Computed values

Q: What does ωB97M-V//r²SCAN+rVV10 give for YCp3 adsorbed on hydroxylated α-Al2O3(0001), with 15.3 bridging OH per nm² (coverage 0.73 per nm², intact) (remark: not checked against measurements)?
A: The adsorption energy, negative when adsorption is favourable is -1.02 eV.

Q: What does DFT-LDA give for rock salt ZnO with Ca on 4.17% of the cation sites (stress-free, one quasi-random Zn46Ca2O48 cell) (remark: the same calculation in r2SCAN+rVV10 missed its lab check)?
A: The ΔE relative to wurtzite is 190.5 meV per formula unit.

Task: estimate the optB88-vdW//rev-vdW-DF2 result for BH$_2$OC(CH$_3$)(CHC(CH$_3$)(O))* → BHOC(CH$_3$)(CHC(CH$_3$)(O))* + H* on Ir(111) (remark: not checked against measurements).
Answer: reaction energy with each species adsorbed separately -0.19 eV

Q: What does HSE06-D3(BJ)//r²SCAN+rVV10 give for the reaction O-Zr(C5H5)(NMe2)2* + O3 → O-Zr(C5H5)(NMe2)(NMeCH2-OOOH)* (oxidant's insertion; following O-H* + ZrCp(NMe2)3 → O-Zr(C5H5)(NMe2)2* + HNMe2; the grafted Zr is bonded to one O of the surface) on silanol-terminated SiO$_2$(101) in the α-cristobalite structure, α$_{OH}$ = 4.9 OH/nm² (single silanols only) (lateral cell area of 1.63 nm²) (remark: not checked against measurements; a lower path may exist; one determinant describes ozone poorly)?
A: The E$_{TS}$ − E(separated reactants) is -0.12 eV and the reverse activation energy is 2.02 eV.

Task: estimate the rev-vdW-DF2 result for the surface reaction MoF$_6$(ads) + Si(ads) → MoF$_5$(ads) + SiF(ads) on Mo(110) bearing 10.7 preadsorbed Si per nm² (lateral cell area: 1.12 nm²) (remark: this method missed its lab check on clean surfaces' barriers; the surface itself rearranges; only an estimate, as no saddle converged; the clean surface's value is doubtful; further bonds break past the saddle).
Answer: difference in gas-referenced transition-state energy between the covered and clean surfaces (covered − clean) 1.00 eV

Task: estimate the r²SCAN+rVV10 result for the 180° domain wall on the (10$\bar{1}$0) plane in wurtzite SiC ((10-10) inversion domain boundary, IDB* structure, ε$_{xx}$ = ε$_{yy}$ = -4% with z ∥ c) (remark: not checked against measurements; the path didn't fully converge).
Answer: DW migration barrier (whole wall, one step) 1248.9 mJ/m² and electric field that suppresses the barrier to collective motion of the entire domain wall at 0 K 47 MV/cm

Task: estimate the RPBE//r²SCAN+rVV10 result for the etch step Cl(g) → Cl (on the site's own Si), with the surface's Si-Si and Si-Si (the named bond) parted (the first reaction of Cl• near the Si-Si back bond of (*Si)2SiCl2; once the site has reacted with 1 Cl2) on Si(111) with one Cl on each top Si atom (A = 1.15 nm² per surface cell) (remark: r2SCAN+rVV10 missed its lab check on barriers; an adsorbed atom starts beneath the surface; another bond may react more easily; includes the strain of a crowded layer; semilocal DFT tends to lower or remove radicals' barriers; without the halogen atom's spin-orbit coupling).
Answer: E$_{TS}$ − E$_{separated}$ reactants 0.33 eV

Q: What does ωB97M-V/SMD//B3LYP-D4 with no outer waters give for [MoO$_3$(C$_2$H$_3$NO$_2$)]²⁻(aq) (distorted trigonal bipyramidal, singlet, ligand bound by 1 O on N and 1 carbonyl O; ligand, in any protonation state: acetohydroxamate)?
A: The ε$_{HOMO}$ is -8.142 eV, the E$_{LUMO}$ (possibly a diffuse state) is 1.038 eV, the continuum-model energy of solvation is -866.0 kJ/mol and the dipole moment (origin at the center of mass) is 6.85 D.

Task: estimate the HISS result for amorphous indium gallium zinc oxide (In:Ga:Zn = 2:1:1 in atomic ratio) with interstitial hydrogen (mean value over the sites) (remark: a learned potential made the glass; not checked against measurements; in r2SCAN it would probably ionise first at some sites).
Answer: lowest saddle-point energy relative to the initial site for one H hop between metals, q = -1 0.90 eV

Q: What does HSE06-D3(BJ)//r²SCAN+rVV10 give for the reaction Sn (adatom) + Si (top layer) → Sn (top layer) + Si (adatom) (an adatom's exchange into the top layer) on clean Si(001)-(2×1) under −1.5% biaxial strain (lateral cell area of 2.29 nm²) (remark: not checked against measurements; a bare dimer is flat rather than buckled in some state)?
A: The net energy change on reaction, ΔE is 0.27 eV.

Q: What does ωB97M-V//ωB97X-D3(BJ) give for the gas-phase ion-pair formation e⁻ + Hf(NMe2)3(OiPr) → Hf(NMe2)2(OiPr)⁺ + NMe2⁻ + e⁻ (remark: not checked against measurements)?
A: The minimum energy thermochemically required for the reaction at 0 K is 9.02 eV.

Q: What does RPBE//rev-vdW-DF2 give for the reaction OSiO* → SiO* + O* on Si-terminated tetragonal MoSi2(112) (remark: not checked against measurements; the surface itself rearranges)?
A: The reaction energy with each species adsorbed separately is 0.80 eV.

Task: estimate the DD-PBE0 on r²SCAN geometries result for amorphous Al$_2$SiO$_5$ with one added Ru atom (in the 0 charge state, mean over the most stable site of each cell) (remark: not checked against measurements; a learned potential made the glass).
Answer: solution energy relative to an isolated Ru atom -1.64 eV

Task: estimate the r²SCAN-D4/SMD//B3LYP-D4 result for the aqueous cleavage of the B-O bond of [B(OH)2(OOH)-OH]⁻ by H2O2 (keeping its O-O bond) (1 M etchant, +3 explicit H2O, dissociative route) (remark: this method missed its lab check; the change with temperature is unreliable).
Answer: log10 of the Eyring rate constant per bond (s⁻¹) at 80 °C and 1 M etchant 4.5

Task: estimate the r2SCAN meta-GGA result for the (22-41)[1-100] symmetric tilt grain boundary in AlB2-type TiB2 (remark: not checked against measurements).
Answer: work of separation relative to the crystal's relaxed free surfaces 5.52 J/m^2 and work of separation of the perfect crystal along the grain boundary planes 8.29 J/m^2

Q: What does PBEsol on HSE06 geometries give for an Al antisite on the N site (Al$_{\mathrm{N}}$) in aluminum nitride (charge -1, spin 1/2, about Cs symmetry, nucleus: Al with 3 N at 1.91 to 1.92 Å and 1 Al at 2.27 Å, 2.27 Å from the atom with the most spin) (remark: the isotropic part lacks core polarization)?
A: The isotropic component of the aluminum-27 hyperfine interaction is -18.3 MHz and the ²⁷Al anisotropic hyperfine constant b (A∥ = a + 2b) is -0.62 MHz.

Q: What does DD-PBE0 give for one added water molecule (whole or as two hydroxyls) in amorphous In-Ga-Zn oxide (In:Ga:Zn = 1:2:1) (at a site beside a void where it rests at charge 0 as two hydroxyls, with O bonded to Ga at 1.88 Å, In at 2.18 Å, and O bonded to Ga at 1.90 Å, In at 2.33 Å) (remark: a learned potential made the glass; not checked against measurements, and a related check on crystals missed; one site in one model)?
A: The energy of the dissociated state (two OH groups) relative to the molecular state is -0.68 eV.

Task: estimate the HSE06//r²SCAN+rVV10 result for the removal of one surface atom as CH2(g) on H/diamond(100), coverage 11.9 H nm⁻², adsorbed on the clean 2×1 reconstruction with symmetric dimers (A = 1.01 nm² per surface cell) (remark: not checked against measurements; an upper bound; r2SCAN+rVV10's magnetism here may be an artefact).
Answer: lowest removal energy found among the sites, with any ligands supplied by the surface 10.28 eV

Task: estimate the ωB97M-V//ωB97X-D3(BJ) result for the gas-phase dissociative ionization e⁻ + ZnMe(CH2SiMe3) → ZnMe + CH2SiMe3⁺ (rearranged) + 2 e⁻ (remark: not checked against measurements).
Answer: minimum energy thermochemically required for the reaction at 0 K 9.55 eV

Task: estimate the LAK on r²SCAN geometries result for a Zn atom (bonded to 4 O; 2.91 Å from the defect) at interstitial H (charge -1; as H on metal; nearest metals Zn at 1.7 Å, Zn at 1.8 Å, Zn at 2.9 Å, In at 3.0 Å and Ga at 3.6 Å) in low-density a-InGaZnO$_4$ (ρ = 5.24 g/cm³) (remark: such values missed their lab check; a learned potential made the glass; usually not the lowest form at this charge; includes a lasting rearrangement of the glass).
Answer: ⁶⁷Zn NQCC (C_Q) 23.9 MHz

Task: estimate the PBEsol ΔSCF on r²SCAN+rVV10 geometries result for an N atom (in F5H5HfN3W; bonded to 3 H and Hf; donating an H bond to F, donating an H bond to N) of the adsorbed product of the step Hf-N-H* + WF6 → Hf-N-WF5* + HF (earlier: HfCl4 binds at N-H and loses Cl as HCl, then NH3 replaces the grafted group's Cl with NH2, releasing HCl (three times)) on β-Si$_3$N$_4$(0001) (6.0 NH$_2$/nm², 6.0 NH/nm²) (surface coverage 0.67 nm⁻²) (remark: its lab check passed, but had no case like this; the product may have lower forms).
Answer: N 1s binding energy (referenced to the vacuum level of the adsorbate-free surface, calibrated to one measured line) 403.83 eV and XPS chemical shift of N 1s from the substrate component 3.28 eV

Task: estimate the ωB97M-V//ωB97X-D3(BJ) result for the gas-phase dissociation InBr3(NHMe2)⁺ (in loosely held pieces) → InBr2(NHMe2) + Br⁺ (remark: not checked against measurements).
Answer: energy of dissociation at 0 K 6.09 eV

Q: What does rev-vdW-DF2 give for O adatoms on the Si-terminated (011) surface of IrSi (axes b < a < c) (lateral cell area: 1.57 nm²) (remark: the surface itself rearranges; may be far too high, as forms that rebuild the surface were set aside)?
A: The eΦ at an adsorbate coverage of 14.0 per nm² is 6.44 eV, the q$_{Bader}$ per adsorbate (average, 14.0 nm⁻²) is -1.36 e, the eΦ at an adsorbate coverage of 14.6 per nm² is 6.53 eV and the q$_{Bader}$ per adsorbate (average, 14.6 nm⁻²) is -1.35 e.

Q: What does r²SCAN on r²SCAN+rVV10 geometries give for a surface Ru atom (bonded to 9 Ru, and to C of the adsorbate; level with the adsorbate-free surface's top heavy atom) beside intact adsorbed (benzene)(1,3-cyclohexadiene)ruthenium on bare Ru(0001) surface (surface coverage 0.99 nm⁻²) (remark: partly dissociated, with a bond stretched by over 18%; at best metastable, as a reacted form is lower)?
A: The Ru Bader charge (ground state) is 0.12 e and the Ru Bader charge (core-hole state, incl. hole charge) is -0.20 e.

Task: estimate the PBEsol on r²SCAN geometries result for an extra Cu atom in amorphous LaAlO3 (charge +1, mean over cells) (remark: not checked against measurements; a learned potential made the glass).
Answer: E$_m$ (10 Å, from lowest-energy site) 1.53 eV

Task: estimate the r2SCAN meta-GGA result for gallium oxide (space group C2/m) (β-Ga2O3 structure, b < c < a, β = 104°, (100)[011] shear, other stress components relaxed).
Answer: shortest Ga–O bond length at peak stress among bonds present in the unstrained crystal 1.84 Å and max. Ga-O interatomic distance at max. stress (zero-strain neighbor list) 2.19 Å

Q: What does r²SCAN on r²SCAN+rVV10 geometries give for a C atom (bonded to 2 F and C, and to Si of the surface) of intact adsorbed hexafluorobutadiene on bare (001) surface of C54-TiSi$_2$ (surface coverage 0.64 nm⁻²) (remark: the thin slab distorts; the surface is metastable, as it has a lower form; at best metastable, as a reacted form is lower)?
A: The C Bader charge (ground state) is 0.53 e, the C Bader charge (core-hole state, incl. hole charge) is -0.12 e and the core-hole-induced increase in the adsorbate's Bader electron count (overestimates CT) is 0.86.

Q: What does PBE0-D3(BJ)/SMD//B3LYP-D4 with no outer waters give for the aqueous conversion of [Cd(C6H4O2)(H2O)3] (distorted square pyramidal, singlet, ligand bound by 2 phenolic O) to [Cd(C6H5O2)(OH)(H2O)] (seesaw, singlet, ligand bound by 1 phenolic O and 1 phenolic OH, protonated at coordinated phenolic O) (balanced by liquid water; ligand, in any protonation state: catecholate) (remark: not checked against measurements)?
A: The standard Gibbs energy difference (products − reactants) at 25 °C is 12.5 kJ/mol.

Task: estimate the RPBE result for Si_Al at the metastable Σ5 (310)[001] STGB in θ-CuAl$_2$ (0.91 nm² per solute atom) (remark: not checked against measurements).
Answer: effect of solute on work of separation, per solute atom, Rice-Wang (positive = cohesion-enhancing, negative = embrittling), ground-state solute site on either fracture surface -0.16 eV

Q: What does scalar-relativistic PBE0 give for an isolated pair of neutral Na and Au atoms (lowest electronic state found, head-on collision, by centre-of-mass energy) (remark: not checked against measurements)?
A: The distance of closest approach at 1 eV is 1.848 Å, the distance of closest approach at 3 eV is 1.735 Å, the distance of closest approach at 10 eV is 1.526 Å, the distance of closest approach at 30 eV is 1.288 Å, the distance of closest approach at 100 eV is 1.013 Å and the distance of closest approach at 300 eV is 0.771 Å.

Q: What does r2SCAN meta-GGA give for Al_Ga with added H near the a-Al$_2$O$_3$/a-InGa$_3$Zn$_2$O$_8$ interface (in the amorphous InGa$_3$Zn$_2$O$_8$, 2.1 Å away from interface 1) (remark: one site in one model; not checked against measurements)?
A: The E$_B$, positive when bound, relative to interstitial H 5.5 Å deep in amorphous InGa$_3$Zn$_2$O$_8$, E$_F$ = E$_{VBM}$ of amorphous InGa$_3$Zn$_2$O$_8$ is -0.10 eV, the E$_b$ (positive if bound) vs. interstitial H 5.5 Å into amorphous InGa$_3$Zn$_2$O$_8$, E$_F$ at mid-gap of amorphous InGa$_3$Zn$_2$O$_8$ is -0.10 eV and the binding energy relative to interstitial H 5.5 Å into amorphous InGa$_3$Zn$_2$O$_8$, bound positive, Fermi level at the amorphous InGa$_3$Zn$_2$O$_8$ conduction band edge is -0.10 eV.

Task: estimate the r2SCAN meta-GGA result for Cl on Si's site in CoSi (space group P213) (remark: not checked against measurements).
Answer: ΔE$_f$ relative to the most stable Cl site (Co-rich limit set by E$_f$ = 0 for a native defect) 0.00 eV, ΔE$_f$ relative to the most stable Cl site (Si-rich limit set by E$_f$ = 0 for a native defect) 0.00 eV and E$_f$ − E$_f$,min for Cl sites at mid-range chemical potentials 0.00 eV